First-principles data

Crystal  Space group  Case  Method  Result
tetragonal ordered Mg0.2Hg0.4Zn0.4Se  I-4m2, no. 119  -  PBEsol  softest optical mode frequency at q = 0 (negative if unstable) 21.94 cm-1
tetragonal TaP  I41md, no. 109  ε_biax = -0.8% in the (001) plane  vdW-DF2  softest optical mode frequency at q = 0 (negative if unstable) 126.7 cm-1
tetragonal AuInS2  P-4m2, no. 115  -  PBEsol  softest optical mode frequency at q = 0 (negative if unstable) -32.09 cm-1
monoclinic Pb2BiNbO6  C2/m, no. 12  -  PBEsol  softest optical mode frequency at q = 0 (negative if unstable) -68.92 cm-1; ε_∞ (isotropic average) 7.771; n_∞ (orientational average) 2.788